Calculated properties

Q: What does transition-state theory on r2SCAN+rVV10 with RPBE's prefactor give for a single Ni atom adsorbed on Co(0001) (remark: this method missed its lab check on barriers; only a scale, as the barrier is under 3 kT)?
A: The site-to-site jump frequency per path along the easiest direction at 25 °C is 4e+11 s⁻¹, the site-to-site jump frequency per path along the easiest direction at 100 °C is 5.9e+11 s⁻¹, the site-to-site jump frequency per path along the easiest direction at 250 °C is 9e+11 s⁻¹ and the site-to-site jump frequency per path along the easiest direction at 400 °C is 1.1e+12 s⁻¹.

Q: What does transition-state theory on PBEsol with r2SCAN+rVV10's prefactor give for a single Mo adatom on Cu(110) under 3% of biaxial compression (remark: not checked against measurements; the adatom is metastable, as it's lower once it enters or rearranges the surface; the adatom is partly embedded, or the surface buckles under it; the prefactor is assumed, and may be tenfold off)?
A: The site-to-site jump frequency per path along the easiest direction at 25 °C is 2.5e+09 s⁻¹, the site-to-site jump frequency per path along the easiest direction at 100 °C is 1.2e+10 s⁻¹, the site-to-site jump frequency per path along the easiest direction at 250 °C is 7.9e+10 s⁻¹ and the site-to-site jump frequency per path along the easiest direction at 400 °C is 2.2e+11 s⁻¹.

Q: What does transition-state theory on RPBE with PBEsol's prefactor give for a single Ir atom adsorbed on Rh(111) (remark: the same calculation in r2SCAN+rVV10 missed its lab check on barriers; functionals disagree on its spin)?
A: The site-to-site jump frequency per path along the easiest direction at 25 °C is 7.5e+08 s⁻¹, the site-to-site jump frequency per path along the easiest direction at 100 °C is 3.7e+09 s⁻¹, the site-to-site jump frequency per path along the easiest direction at 250 °C is 2.3e+10 s⁻¹ and the site-to-site jump frequency per path along the easiest direction at 400 °C is 6.2e+10 s⁻¹.

Task: estimate the transition-state theory on rev-vdW-DF2 result for an isolated Ni adatom on H-passivated Si(111) with one H per top-layer Si atom (remark: the same calculation in r2SCAN+rVV10 missed its lab check on barriers; the adatom is metastable, as it's lower once it enters or rearranges the surface; it lies within the top layers, so is no ordinary adatom; the prefactor is assumed, and may be tenfold off).
Answer: site-to-site jump frequency per path along the easiest direction at 25 °C 9.3e+10 s⁻¹ and site-to-site jump frequency per path along the easiest direction at 100 °C 2.7e+11 s⁻¹

Task: estimate the transition-state theory on r2SCAN+rVV10 with PBEsol's prefactor result for a single Cu adatom on N-covered Ru(0001) (θ_N = 0.25 ML) (remark: not checked against measurements; the slab's magnetism may be an artefact; the added element's arrangement is assumed).
Answer: site-to-site jump frequency per path along the easiest direction at 25 °C 5.3e+09 s⁻¹, site-to-site jump frequency per path along the easiest direction at 100 °C 1.7e+10 s⁻¹ and site-to-site jump frequency per path along the easiest direction at 250 °C 6.8e+10 s⁻¹

Q: What does transition-state theory on r2SCAN+rVV10 give for a single Rh atom adsorbed on Ir(100) (remark: this method missed its lab check on barriers)?
A: The site-to-site jump frequency per path along the easiest direction at 25 °C is 3.4e-06 s⁻¹, the site-to-site jump frequency per path along the easiest direction at 100 °C is 0.014 s⁻¹, the site-to-site jump frequency per path along the easiest direction at 250 °C is 170 s⁻¹ and the site-to-site jump frequency per path along the easiest direction at 400 °C is 33000 s⁻¹.

Q: What does transition-state theory on RPBE with PBEsol's prefactor give for a single H atom adsorbed on Ti(0001) (remark: the same calculation in r2SCAN+rVV10 missed its lab check on barriers)?
A: The site-to-site jump frequency per path along the easiest direction at 25 °C is 2.2e+09 s⁻¹, the site-to-site jump frequency per path along the easiest direction at 100 °C is 1.3e+10 s⁻¹, the site-to-site jump frequency per path along the easiest direction at 250 °C is 1.1e+11 s⁻¹ and the site-to-site jump frequency per path along the easiest direction at 400 °C is 3.4e+11 s⁻¹.

Q: What does transition-state theory on PBEsol give for a single W adatom on diamond(111), with one H on each top C atom (remark: the same calculation in r2SCAN+rVV10 missed its lab check on barriers; a lower site between the capping atoms may have been missed; the prefactor is assumed, and may be tenfold off; only a scale, as the barrier is under 3 kT)?
A: The site-to-site jump frequency per path along the easiest direction at 25 °C is 4.6e+12 s⁻¹, the site-to-site jump frequency per path along the easiest direction at 100 °C is 6.1e+12 s⁻¹, the site-to-site jump frequency per path along the easiest direction at 250 °C is 9.1e+12 s⁻¹ and the site-to-site jump frequency per path along the easiest direction at 400 °C is 1.2e+13 s⁻¹.

Q: What does transition-state theory on r2SCAN+rVV10 give for a single Mo adatom on Mo(110) with Si in a quarter of its top layer (remark: not checked against measurements; the added element's arrangement is assumed)?
A: The site-to-site jump frequency per path along the easiest direction at 25 °C is 0.0016 s⁻¹, the site-to-site jump frequency per path along the easiest direction at 100 °C is 2.0 s⁻¹, the site-to-site jump frequency per path along the easiest direction at 250 °C is 6500 s⁻¹ and the site-to-site jump frequency per path along the easiest direction at 400 °C is 580000 s⁻¹.

Q: What does transition-state theory on r2SCAN+rVV10 give for Cu/W(110) (single adatom, 1.5% biaxial tensile strain) (remark: not checked against measurements)?
A: The site-to-site jump frequency per path along the easiest direction at 25 °C is 1.6e+06 s⁻¹, the site-to-site jump frequency per path along the easiest direction at 100 °C is 2.3e+07 s⁻¹, the site-to-site jump frequency per path along the easiest direction at 250 °C is 4.6e+08 s⁻¹ and the site-to-site jump frequency per path along the easiest direction at 400 °C is 2.4e+09 s⁻¹.

Task: estimate the transition-state theory on rev-vdW-DF2 with r2SCAN+rVV10's prefactor result for a single Mo atom adsorbed on clean TaC(100) (remark: the same calculation in r2SCAN+rVV10 missed its lab check on barriers).
Answer: site-to-site jump frequency per path along the easiest direction at 25 °C 2.3e+09 s⁻¹, site-to-site jump frequency per path along the easiest direction at 100 °C 8.4e+09 s⁻¹ and site-to-site jump frequency per path along the easiest direction at 250 °C 3.6e+10 s⁻¹

Q: What does transition-state theory on HSE06//r2SCAN+rVV10 with r2SCAN+rVV10's prefactor give for an adsorbed Ir monomer on the clean (0001) surface of beta-Si3N4 (remark: the same calculation in r2SCAN+rVV10 missed its lab check on barriers; the surface is metastable, as it has a lower form)?
A: The site-to-site jump frequency per path along the easiest direction at 25 °C is 1.2e-30 s⁻¹, the site-to-site jump frequency per path along the easiest direction at 100 °C is 4.2e-22 s⁻¹, the site-to-site jump frequency per path along the easiest direction at 250 °C is 2.3e-12 s⁻¹ and the site-to-site jump frequency per path along the easiest direction at 400 °C is 5.9e-07 s⁻¹.

Q: What does transition-state theory on r2SCAN+rVV10 give for a single Ru adatom on the Ta_0.75Ir_0.25 top layer of Ta(110) (remark: not checked against measurements; the added element's arrangement is assumed)?
A: The site-to-site jump frequency per path along the easiest direction at 25 °C is 0.0027 s⁻¹, the site-to-site jump frequency per path along the easiest direction at 100 °C is 2.8 s⁻¹, the site-to-site jump frequency per path along the easiest direction at 250 °C is 7800 s⁻¹ and the site-to-site jump frequency per path along the easiest direction at 400 °C is 630000 s⁻¹.

Task: estimate the transition-state theory on r2SCAN+rVV10 result for a single Cu adatom on monolayer MoS2 under 1.5% of biaxial tension (remark: this method missed its lab check on barriers).
Answer: site-to-site jump frequency per path along the easiest direction at 25 °C 3.4e+06 s⁻¹, site-to-site jump frequency per path along the easiest direction at 100 °C 5.7e+07 s⁻¹, site-to-site jump frequency per path along the easiest direction at 250 °C 1.5e+09 s⁻¹ and site-to-site jump frequency per path along the easiest direction at 400 °C 8.7e+09 s⁻¹